Computed values

Fe5Al3 (Cmmm, orthorhombic), +1.5% strain along the [001] axis, no transverse cell relaxation by WC → DOS near EF (about ±0.2 eV) 0.958 states/eV per atom, DOS spin polarization near EF -33.31 %, maximum atom-resolved spin moment 2.004 Bohr magnetons
Zr4TlCdC2 (P-6m2, hexagonal) by DFT (LDA) → DOS near EF (about ±0.2 eV) 0.594 states/eV per atom
NiCu4S5 (I-4) by DFT (LDA) → DOS near EF (about ±0.2 eV) 0.813 states/eV per atom
D1a WNi4, +1.2% axial strain in the [110] direction by DFT (PBEsol) → DOS near EF (about ±0.2 eV) 0.911 states/eV per atom, energy difference ΔE with respect to the unstrained lattice 1.134 meV per atom, applied uniaxial stress (σ > 0 for tension) 2.885 GPa